DFT results

Zn15MgBa8O24(111) surface (Fmm2, #42)
functional: r2SCAN meta-GGA
γ_surf: 0.9 J/m^2

GaInSeS (P-3m1, #164)
functional: HSE06 hybrid DFT
theoretical VBM–CBM gap: 1.6 eV

InCo2Fe2 (R-3m, #166)
functional: r2SCAN meta-GGA
ρ: 8.73 g/cm³
signed distance to the hull of all other phases (positive above): 196 meV atom⁻¹
cohesive energy: 4.22 eV atom⁻¹
density of states at the Fermi level: 0.55 per eV per atom

Ni27GaSi26 (Pm-3m)
functional: r2SCAN meta-GGA
formation enthalpy: -0.2 eV atom⁻¹

HfMoSi (Pnma), (210) surface
functional: r2SCAN meta-GGA
electron work function: 4.4 eV

PbBeP2 (I-42d, #122)
functional: G0W0 from r2SCAN
bandgap calculated with G0W0: 0.80 eV

LaGeS3(10-2) surface (P2_1/c, #14)
functional: r2SCAN+rVV10
E_vac − E_VBM: 5.4 eV

spinel Sc2MgTe4
functional: HSE06 hybrid DFT
theoretical VBM–CBM gap: 1.2 eV

Sr3Tl2O6(010) surface (Pbam, #55)
functional: r2SCAN meta-GGA
remark: with the H2O split
energy of adsorption of H2O at a metal or metalloid ion site: -1.41 eV
CO adsorption energy minus H2O adsorption energy on a metal/metalloid cation: 1.07 eV

BiAl(BO3)2 (R-3)
functional: r2SCAN+rVV10
self-trapped hole (STH) binding energy: 0.45 eV
hole polaron level depth (ε_pol − E_VBM): 1.31 eV

CsGeVS5 (P-1, #2), elements: metals
functional: r2SCAN meta-GGA
minimum site-exchange energy of two unlike atoms: 0.71 eV

orthorhombic AlYbO3
functional: r2SCAN meta-GGA
formation enthalpy: -3.4 eV atom⁻¹

Sr3Zn4Ge4 (Immm), (114) surface
functional: r2SCAN meta-GGA
electron work function: 3.6 eV

Al6Cu3Co (P3m1, #156)
functional: r2SCAN meta-GGA
formation enthalpy: -0.3 eV atom⁻¹

GaFe (Pm-3m, #221), non-spin-polarized
functional: r2SCAN meta-GGA
formation enthalpy: 0.2 eV atom⁻¹

Ni3O5B (Pbam, #55)
functional: r2SCAN meta-GGA
remark: the magnetic order is undecided
net spin moment: 0.3 Bohr magnetons per atom

orthorhombic ZnSiN2 (Pna21)
functional: the study of doping limits (r2SCAN, against HSE06's band edges)
E_C − E_F at the n-type doping limit: 0.75 eV
p-type dopability limit above the valence band edge: 1.45 eV

Rh3Ce7 (P6_3mc, #186)
functional: r2SCAN meta-GGA
ρ: 7.95 g/cm³
signed distance to the hull of all other phases (positive above): 1 meV atom⁻¹
cohesive energy: 4.90 eV atom⁻¹
density of states at the Fermi level: 1.74 per eV per atom

ZrTiCu (I4mm), (103) surface
functional: r2SCAN meta-GGA
γ_surf: 1.9 J/m^2

MoDy2O6 (C2/c, #15)
functional: HSE06 hybrid DFT
minimum site-exchange energy of two unlike atoms: 2.70 eV

InGa2As3 (Cc), Be on Ga's site
functional: a hydrogen-like model (on r2SCAN+rVV10's band mass)
remark: a hydrogen-like estimate
acceptor ionization energy: 0.02 eV
depth of the defect's deepest level from the nearer band edge: 0.02 eV

Y3C2 (P-3m1)
functional: r2SCAN+D4
shear modulus: 30 GPa
modulus of elasticity in tension: 76 GPa

Hf2CAs(10-11) surface (P6_3/mmc, #194)
functional: DFT (PBEsol)
γ_surf: 1.9 J/m^2

Ti4CN3 (Pm-3m, #221)
functional: r2SCAN meta-GGA
ρ: 5.30 g/cm³
signed distance to the hull of all other phases (positive above): 5 meV atom⁻¹
cohesive energy: 6.82 eV atom⁻¹
density of states at the Fermi level: 0.36 per eV per atom